DFT results

Within DFT (r2SCAN), Zr diffusion along the coincidence interface of Rh(111) with O-terminated α-quartz SiO2(0001) (matched at 13:4 surface cells, rotated by 13.9°, SiO2 strained by -1.5% and -1.5%) (remark: this method missed its lab check; an idealized interface; metastable, as the host can rebuild around the defect) is found to have a migration barrier of the pair of substitutional Zr and a vacancy on Rh sites (along [-101]) of 2.13 eV, a migration barrier of the pair of substitutional Zr and a vacancy on Rh sites (along [1-21]) of 2.13 eV, a migration barrier of the Zr interstitial or interstitialcy (along [-101]) of 2.01 eV and a migration barrier of the Zr interstitial or interstitialcy (along [1-21]) of 2.01 eV.